Computed values

[r2SCAN + SOC] Ca2MgBiSb (Cmc21, orthorhombic), hole carriers (remark: The undoped crystal's own electrons and holes change the coefficient by 10 μV/K or more up to 10¹⁹ per cm³ at 600 K and up to 10¹⁹ at 900 K, and the second set's often at heavier doping and lower temperature too. Those values hang on the gap, and on giving electrons and holes the same relaxation time. r2SCAN usually makes a gap too narrow. HSE06 gives these bands a gap of 0.35 eV): peak relaxation-time-normalized power factor at 300 K = 2.2 ×10¹⁰ W/(m K² s), peak relaxation-time-normalized power factor at 600 K = 8.0 ×10¹⁰ W/(m K² s), peak relaxation-time-normalized power factor at 900 K = 16 ×10¹⁰ W/(m K² s)